Simulation summary

- W3CP2 (R32): DFT-r2SCAN B_0 288 GPa
- Mg₄CePtAg₂ (R3̄m): PET-OMat-S (machine-learned potential) B_0 92 GPa
- Cd₂C (Fm3̄m): PET-MAD-S 1.6 (machine-learned potential) B_0 97 GPa
- PdCo₅Al₆ (C2/m): MACE-MPA-0 (machine-learned potential) B_0 182 GPa
- α-Sn (Fd-3m): DFT (LDA) B_0 45 GPa [experiment: bulk modulus 42.5 GPa (semiconducting form)]
- PtPdNi₂ (R3m): EAM (force field) B_0 187 GPa
- rock-salt titanium(IV) carbide (Fm3̄m): DFT-PBEsol B_0 269 GPa [experiment: bulk modulus 240 GPa]
- Mn₂CoPt (P4/mmm): SevenNet-l3i5 (machine-learned potential) B_0 178 GPa
- yttrium orthotantalate (Pmn2₁): SevenNet-l3i5 (machine-learned potential) B_0 100 GPa
- body-centered cubic vanadium metal: MS2 B_0 195 GPa [experiment: bulk modulus 161.9 GPa (bcc)]
- MgAgCu (Imma): PET-MAD-S 1.6 (machine-learned potential) B_0 84 GPa
- HgZn₄Se₃Te₂ (R3m): SevenNet-l3i5 (machine-learned potential) B_0 47 GPa